Simulation summary

formula, symmetry, method, result
orthorhombic Ca3AlSb3, "Cmce, orthorhombic", r2SCAN+rVV10, hole effective mass along c 0.58 m0; effective hole mass parallel to b 0.73 m0; hole eff. mass (a direction) 0.78 m0
tetragonal MgZnIn2, "P4/mmm, tetragonal", r2SCAN meta-GGA, "resistivity × MFP, worst axis 8.52 ×10⁻¹⁶ Ω m²"